DFT results

Task: estimate the DFT (PBEsol) result for Hf3Zr in Pmm2 (+1.2% biaxial strain in the (010) plane).
Answer: longest Hf–neighbour distance in the first coordination sphere 3.217 Å and strain along the (010) plane normal -0.870 %

Task: estimate the DFT-LDA result for HfNbV$_2$O$_8$ in P2/m, no. 10 (+4.5% biaxial strain in the (001) plane).
Answer: longest Hf–neighbour distance in the first coordination sphere 2.086 Å and strain along the (001) plane normal -5.883 %